Computed values

La2O2(O2) [C2/m]
functional: DFT-r2SCAN
density: 6.10 g/cm³
energy above competing phases: -67 meV/atom
cohesive energy: 6.35 eV/atom

Li2HgCl4 [Fd-3m]
functional: r2SCAN+rVV10, averaged at 300 K
mean hole mass: 1.77 mₑ

tetragonal perovskite TiSnO3 [P4mm]
functional: DFT-r2SCAN
net magnetic moment: 0.0 μB/atom

BaGa(BO3)F2 [P63/m]
functional: DFT-r2SCAN
formation energy: -3.1 eV/atom

Cs2RuIr7Te16(10-1) slab [Pm], slab: large
functional: RPBE
adsorption energy of OH by RPBE: 0.44 eV
adsorption energy of OOH by RPBE: 3.37 eV
adsorption energy of OH less that of OOH by RPBE: -2.93 eV

Ni2Rh3Pt10Ag3 [P-3m1]
functional: DFT-r2SCAN
density: 16.72 g/cm³
energy above competing phases: 79 meV/atom
cohesive energy: 5.06 eV/atom
states at Fermi level: 0.95 per eV per atom

Zn3(AsO4)2 [P21/c]
functional: DFT-HSE06
theoretical band gap: 4.4 eV

ScIn2Se4 [R-3m]
functional: rev-vdW-DF2
net magnetic moment: 0.0 μB/atom

WO3 [R3c]
functional: DFT-r2SCAN
static permittivity that screens a point charge: 35.2

AgCuZnSiS4 [I-4]
functional: DFT-HSE06
theoretical band gap: 2.4 eV

AgNiO2(101) slab [Pmmn]
functional: DFT-r2SCAN
work function: 5.0 eV

fluorite-type CoSi2 [Fm-3m]
functional: DFT-r2SCAN
root-mean-square Fermi velocity: 7.98 10⁵ m/s
plasma frequency along a: 6.54 eV
plasma frequency along b: 6.54 eV
plasma frequency along c: 6.54 eV

InVI3 [P63/mmc]
functional: DFT-HSE06
theoretical least direct gap: 2.80 eV

AgIn3Te2Se3 [P1]
functional: r2SCAN+rVV10
volume: 30 Å³/atom

pyrite-type PtBi2 [Pa-3]
functional: DFT-r2SCAN
bulk modulus: 92 GPa

CuAlBPN4 [I-4]
functional: DFT-r2SCAN
theoretical least direct gap: 3.16 eV

BiHf7O16(100) slab [P1]
functional: DFT-r2SCAN
surface energy: 1.2 J/m2

Ga4Nb3O14 [P-1]
functional: DFT-HSE06
theoretical band gap: 2.0 eV

Sr3IrO6 [Pa-3]
functional: r2SCAN+rVV10
largest atomic moment: 1.19 μB
magnetisation: 0.00 T
lead of parallel spins over the best other order: -32 meV per magnetic atom

Cd3Ga3SbSi2O14 [P321]
functional: DFT-PBEsol
formation energy: -1.9 eV/atom

AgAlSi2O6 [C2/c], neutral O vacancy (VO)
functional: DFT-HSE06
change of the net moment by a vacancy: 0.00 μB

V2(BF4)F6 [P1]
functional: r2SCAN+U+rVV10
bulk modulus: 16 GPa

Mo2O3 [Pbcn]
functional: r2SCAN+U
formation energy: -1.9 eV/atom

Y2Zr5O12S [P21/m]
functional: r2SCAN+rVV10
shear modulus: 73 GPa
Young's modulus: 191 GPa

Cd3Al2Sn3As8 [P-42m]
functional: DFT-HSE06
theoretical band gap: 0.6 eV

PbNiO2 [Imma]
functional: DFT-HSE06
theoretical least direct gap: 1.70 eV

TlInWO6 [P321]
functional: DFT-HSE06
theoretical band gap: 3.3 eV

InGaI3(011) slab [P21/c]
functional: r2SCAN+rVV10
surface energy: 0.2 J/m2

Zn3GaOF7 [Imm2]
functional: DFT-HSE06
theoretical least direct gap: 4.54 eV
theoretical band gap with spin-orbit coupling: 4.54 eV
density: 4.97 g/cm³
energy above competing phases: 41 meV/atom

MnCu3As2 [P4/nmm]
functional: DFT-r2SCAN
net magnetic moment: 0.0 μB/atom

MnFeCo6 [Amm2]
functional: DFT-r2SCAN
largest atomic moment: 3.37 μB
magnetisation: 2.27 T
size of the spin polarisation at Fermi level: 59 %
lead of parallel spins over the best other order: 140 meV per magnetic atom

Cs2Li3WAs3Se(010) slab [Pc]
functional: DFT-r2SCAN
surface energy: 0.4 J/m2